Simulation summary

Compound, System, Method, Remark, Result
the gas-phase oxidative addition Pt(CH3)2(cod) + CH3OH → PtH(CH3O)(CH3)2(cod), "cod: 1,5-cyclooctadiene", ωB97X-D3(BJ), the path may end in a higher isomer of the product, O···H separation in the product after cleavage of this bond 3.67 Å; MBO of the broken O–H bond in the product 0.06; d(Pt–O) of the new bond in the product 2.11 Å; Mayer bond index for the Pt-O bond formed in the product 0.55; d(Pt–H) of the new bond in the product 1.56 Å; Mayer bond index for the Pt-H bond formed in the product 0.84
gaseous SiI3OH, -, PBE0-D3(BJ), -, O–H distance 0.96 Å; Si–O distance 1.63 Å; minimum Si-I distance 2.420 Å; length of the longest Si-I bond 2.44 Å
transition state for gas-phase oxidative addition of H2O to Ru(C6H6) to give RuH(C6H6)(OH), via the spin-triplet route, ωB97X-D3(BJ), -, r_O–H (breaking bond) 1.42 Å; Mayer bond index of the breaking O···H bond 0.34; bond-forming Ru···O distance 2.08 Å; Mayer's bond order for the nascent ruthenium-oxygen bond 0.55; bond-forming Ru···H distance 1.64 Å; Mayer's bond order for the nascent ruthenium-hydrogen bond 0.61
the gas-phase abstraction SiH4 + OH → SiH3 + H2O, -, ωB97X-D3(BJ), -, d(O–H) of the new bond in the second product 0.96 Å; Mayer bond order between the newly bonded O and H atoms in the second product 1.00; Hirshfeld charge on O in the second product -0.33 e
transition state of the gas-phase oxidative addition Rh(acac) + H2O → RhH(acac)(OH), singlet path; acac: acetylacetonate, ωB97X-D3(BJ), -, r_O–H (breaking bond) 1.48 Å; Mayer bond index of the breaking O···H bond 0.30; bond-forming Rh···O distance 2.01 Å; Mayer's bond order for the nascent rhodium-oxygen bond 0.63; bond-forming Rh···H distance 1.54 Å; Mayer's bond order for the nascent rhodium-hydrogen bond 0.72
gas-phase reaction Si(OCH3)3(CH2CH2CH3) + Si(O)(OSiH3)3 → Si(OCH3)3(CH2CHCH3) + Si(OH)(OSiH3)3, "second reactant: a molecular model of a non-bridging oxygen, which is an Si-O radical; surface modeled: silica", ωB97X-D3(BJ), -, d(O–H) of the new bond in the second product 0.96 Å; Mayer bond order between the newly bonded O and H atoms in the second product 0.93; reaction-site O charge in product 2 (Hirshfeld partitioning) -0.31 e
gas-phase reaction Si(CH3)3(OCH3) + Si(O)(OSiH3)3 → Si(CH3)3(OCH2) + Si(OH)(OSiH3)3, "second reactant: a molecular model of a non-bridging oxygen, which is an Si-O radical; surface modeled: silica", ωB97X-D3(BJ), -, d(O–H) of the new bond in the second product 0.96 Å; Mayer bond order between the newly bonded O and H atoms in the second product 0.93; reaction-site O charge in product 2 (Hirshfeld partitioning) -0.31 e
gaseous SiCl3OH, -, PBE0-D3(BJ), -, O–H distance 0.96 Å; Si–O distance 1.62 Å; minimum Si-Cl distance 2.020 Å; length of the longest Si-Cl bond 2.03 Å
gas-phase oxidative addition Rh(C2H4)2(acac) + H2O → RhH(C2H4)2(acac)(OH), acac: acetylacetonate, ωB97X-D3(BJ), -, O···H separation in the product after cleavage of this bond 2.46 Å; MBO of the broken O–H bond in the product 0.00; d(Rh–O) of the new bond in the product 1.97 Å; Mayer bond index for the Rh-O bond formed in the product 0.91; d(Rh–H) of the new bond in the product 1.50 Å; Mayer bond index for the Rh-H bond formed in the product 0.87
"W(CO)5 + CH3OH → WH(CH3O)(CO)5 (gas phase, oxidative addition)", -, ωB97X-D3(BJ), -, O···H separation in the product after cleavage of this bond 2.58 Å; MBO of the broken O–H bond in the product 0.00; d(W–O) of the new bond in the product 2.03 Å; Mayer bond index for the W-O bond formed in the product 0.79; d(W–H) of the new bond in the product 1.77 Å; Mayer bond index for the W-H bond formed in the product 0.69
the transition state of the gas-phase oxidative addition Co(CH2CHCH2)(CO)2 + H2O → CoH(CH2CHCH2)(OH)(CO)2, singlet path, ωB97X-D3(BJ), -, r_O–H (breaking bond) 1.56 Å; Mayer bond index of the breaking O···H bond 0.24; bond-forming Co···O distance 1.95 Å; Mayer's bond order for the nascent cobalt-oxygen bond 0.70; bond-forming Co···H distance 1.46 Å; Mayer's bond order for the nascent cobalt-hydrogen bond 0.61
gas-phase oxidative addition Ru(PhEt) + CH3OH → RuH(CH3O)(PhEt), PhEt: ethylbenzene, ωB97X-D3(BJ), -, O···H separation in the product after cleavage of this bond 2.52 Å; MBO of the broken O–H bond in the product 0.00; d(Ru–O) of the new bond in the product 1.91 Å; Mayer bond index for the Ru-O bond formed in the product 0.76; d(Ru–H) of the new bond in the product 1.61 Å; Mayer bond index for the Ru-H bond formed in the product 0.93
transition state of the gas-phase oxidative addition MoCp(CO)(NO) + H2O → MoHCp(OH)(CO)(NO), on the S = 0 spin surface, ωB97X-D3(BJ), -, r_O–H (breaking bond) 1.46 Å; Mayer bond index of the breaking O···H bond 0.27; bond-forming Mo···O distance 2.13 Å; Mayer's bond order for the nascent molybdenum-oxygen bond 0.63; bond-forming Mo···H distance 1.73 Å; Mayer's bond order for the nascent molybdenum-hydrogen bond 0.47
the transition state of the gas-phase oxidative addition Ru(C2H5)Cp(CO) + H2O → RuH(C2H5)Cp(OH)(CO), singlet path, ωB97X-D3(BJ), -, r_O–H (breaking bond) 1.53 Å; Mayer bond index of the breaking O···H bond 0.21; bond-forming Ru···O distance 2.11 Å; Mayer's bond order for the nascent ruthenium-oxygen bond 0.62; bond-forming Ru···H distance 1.58 Å; Mayer's bond order for the nascent ruthenium-hydrogen bond 0.66
transition state for gas-phase oxidative addition of H2O to Mo(CO)5 to give MoH(OH)(CO)5, on the S = 0 spin surface, ωB97X-D3(BJ), -, r_O–H (breaking bond) 1.62 Å; Mayer bond index of the breaking O···H bond 0.21; bond-forming Mo···O distance 2.17 Å; Mayer's bond order for the nascent molybdenum-oxygen bond 0.65; bond-forming Mo···H distance 1.70 Å; Mayer's bond order for the nascent molybdenum-hydrogen bond 0.53
gas-phase oxidative addition RhCp(CO) + CH3OH → RhH(CH3O)Cp(CO), -, ωB97X-D3(BJ), -, O···H separation in the product after cleavage of this bond 2.48 Å; MBO of the broken O–H bond in the product 0.00; d(Rh–O) of the new bond in the product 1.99 Å; Mayer bond index for the Rh-O bond formed in the product 0.72; d(Rh–H) of the new bond in the product 1.54 Å; Mayer bond index for the Rh-H bond formed in the product 0.87
transition state of the gas-phase oxidative addition Ru(PhEt) + H2O → RuH(PhEt)(OH), triplet path; PhEt: ethylbenzene, ωB97X-D3(BJ), -, r_O–H (breaking bond) 1.42 Å; Mayer bond index of the breaking O···H bond 0.34; bond-forming Ru···O distance 2.09 Å; Mayer's bond order for the nascent ruthenium-oxygen bond 0.55; bond-forming Ru···H distance 1.64 Å; Mayer's bond order for the nascent ruthenium-hydrogen bond 0.61
transition state for gas-phase oxidative addition of CH3OH to Ru(C6H6) to give RuH(C6H6)(CH3O), via the spin-triplet route, ωB97X-D3(BJ), -, r_O–H (breaking bond) 1.40 Å; Mayer bond index of the breaking O···H bond 0.36; bond-forming Ru···O distance 2.06 Å; Mayer's bond order for the nascent ruthenium-oxygen bond 0.48; bond-forming Ru···H distance 1.65 Å; Mayer's bond order for the nascent ruthenium-hydrogen bond 0.59
gas-phase oxidative addition CoCp(CO) + CH3OH → CoH(CH3O)Cp(CO), -, ωB97X-D3(BJ), -, O···H separation in the product after cleavage of this bond 2.38 Å; MBO of the broken O–H bond in the product 0.00; d(Co–O) of the new bond in the product 1.86 Å; Mayer bond index for the Co-O bond formed in the product 0.85; d(Co–H) of the new bond in the product 1.44 Å; Mayer bond index for the Co-H bond formed in the product 0.83
transition state for gas-phase oxidative addition of H2O to RhCl(CO) to give RhH(OH)Cl(CO), via the spin-triplet route, ωB97X-D3(BJ), -, r_O–H (breaking bond) 1.63 Å; Mayer bond index of the breaking O···H bond 0.20; bond-forming Rh···O distance 2.02 Å; Mayer's bond order for the nascent rhodium-oxygen bond 0.72; bond-forming Rh···H distance 1.53 Å; Mayer's bond order for the nascent rhodium-hydrogen bond 0.75
the transition state of the gas-phase oxidative addition Ir(acac) + H2O → IrH(acac)(OH), singlet path; acac: acetylacetonate, ωB97X-D3(BJ), -, r_O–H (breaking bond) 1.35 Å; Mayer bond index of the breaking O···H bond 0.34; bond-forming Ir···O distance 2.07 Å; Mayer's bond order for the nascent iridium-oxygen bond 0.59; bond-forming Ir···H distance 1.62 Å; Mayer's bond order for the nascent iridium-hydrogen bond 0.70